According to PBE0-D3(BJ)/SMD//B3LYP-D4, HF2⁻-mediated Ga–O bond breaking with NH4⁺ participation in the Ga2O3 model compound Ga(OH)2(H2O)-OGa(OH)2(H2O) in water (3 more waters included explicitly, 1 mol dm⁻³ etchant with its components already associated, metal first takes up the new ligand) (remark: this method missed its lab check; includes the metal's uptake of water; the metal may hold too few waters; forms with a further bridge, which can be much lower, were left out) has a Gibbs energy of the product complex relative to the separated reactants (25 °C) of -27.4 kJ/mol.

According to r2SCAN, an In atom (with a share of the trapped electrons; neighbours O at 2.04, 2.10, 2.29 and 2.37 Å; nearest metal Ga at 2.59 Å; 1.54 Å from the defect) at an O vacancy (charge 0; the missing O was bonded to 3 In and 1 Ga; nearest metals In at 1.5 Å, Ga at 1.8 Å, In at 2.6 Å, In at 2.7 Å and Ga at 3.2 Å) in low-density amorphous InGaZnO4 (5.53 g/cm³) (remark: such values missed their lab check, which had only other elements; a learned potential made the glass; includes a lasting rearrangement of the glass) has a quadrupole coupling C_Q of ¹¹⁵In of 219 MHz and a field-gradient asymmetry η of 0.78.

According to HSE06, polar o-Hf0.5Zr0.5O2 co-doped on the cation sublattice with Al (6.25%) and W (3.12%) (mechanically free, single Zr15Hf14Al2WO64 SQS, monodomain, long axis as 1, polarization as 3, sign of P taken from the fluorite reference) (remark: not checked against measurements) has an elastic constant C11 of 241 GPa, an elastic constant C22 of 383 GPa, an elastic constant C33 of 378 GPa, an elastic constant C23 of 123 GPa, an elastic constant C13 of 58 GPa and an elastic constant C12 of 97 GPa.

According to optB86b-vdW on r²SCAN geometries, Li on Si's site in MoSi2 in I4/mmm (rich limits set by the pure elements or spontaneous vacancies, ignoring other compounds) (remark: not checked against measurements; may not be converged with the cell's size) has a solution energy (Mo-rich, Li from bulk Li) of 0.17 eV and a solution energy (Si-rich, Li from bulk Li) of 0.86 eV.

According to binary-encounter-Bethe (BEB) theory on Hartree-Fock orbitals with an ωB97M-V threshold, gaseous NiF(acac) (name: (acetylacetonato)fluoronickel) (remark: not checked against measurements; its ionization threshold is unsure; Hartree-Fock's electronic state may differ from DFT's) has a peak total electron-impact ionization cross section of 16.0 Å² and an electron energy at the peak of the ionization cross section of 97 eV.

At the DD-r²SCAN level, substitutional tantalum on the silicon site in 4H-silicon carbide in P63mc, No. 186 (Si_k site, net magnetic moment 1 μB when the charge is 0 and 2 μB when it is -1) (remark: such values missed their lab check) shows a relaxation energy (charge 0, from the geometry of charge -1) of 0.38 eV, a Huang Rhys factor (charge 0, from the geometry of charge -1) of 13, an effective phonon energy (charge 0, along the 0/-1 configuration coordinate) of 25 meV, a relaxation energy (charge -1, from the geometry of charge 0) of 0.34 eV, a Huang Rhys factor (charge -1, from the geometry of charge 0) of 12 and an effective phonon energy (charge -1, along the 0/-1 configuration coordinate) of 23 meV.

According to RPBE-D3//r²SCAN+rVV10, CF3 adsorbed on Si(100)-(2×1) with one OH and one H per dimer, all OH on the same side of the row (coverage 0.85 per nm², reacted: split into CF2 (on Si) and F (on Si), 1 C-F bond opened) (remark: not checked against measurements; other products may be lower) has a reactive adsorption energy from the gas (negative if exothermic) of -1.87 eV.

According to ωB97M-V//ωB97X-D3(BJ), gaseous MnBr(CO)3 (name: bromotricarbonylmanganese) has a Mn 3d share of the orbital emptied by vertical ionization of 79 %, a O 2p share of the orbital emptied by vertical ionization of 10 %, a C 2p share of the orbital emptied by vertical ionization of 6 % and a root-mean-square radius of the orbital emptied by vertical ionization of 1.4 Å.

According to r²SCAN+rVV10, Rh on free-standing pristine 1L h-BN under +6% biaxial strain (tensile) (as adsorbed) (remark: this method missed its lab check) has a distance from the sheet's mid-plane of 1.85 Å.

According to r²SCAN+rVV10, the etch step O3(g) → O (on 2 Ru) + O2 (on 2 Ru) (O3 breaking its O-O bond) on pristine Ru(10-10) surface (0.92 nm² supercell) (remark: r2SCAN+rVV10's magnetism here may be an artefact) has a zero-point correction to the reaction energy (from the separated reactants to the product) of 0.03 eV.

According to HSE06, two H at a single O vacancy site in amorphous In Ga Zn oxide with In, Ga and Zn in the atomic ratio 1:3:2 (Fermi level at the CB minimum, reservoirs ½O2 and ½H2) (remark: a learned potential made the glass; not checked against measurements) has a standard deviation over sites of the formation energy (charge +2) of 0.50 eV and a standard deviation over sites of the formation energy (charge 0) of 0.29 eV.

At the r2SCAN level, an In atom (bonded to 4 O at 2.05 to 2.11 Å) in a-In–Ga–Zn–O with cation ratio In:Ga:Zn = 1:1:2 (defect-free, melt-quenched sample 3) (remark: such values missed their lab check, which had only other elements; a learned potential made the glass) shows a quadrupole coupling C_Q of ¹¹⁵In of -149 MHz and a field-gradient asymmetry η of 0.20.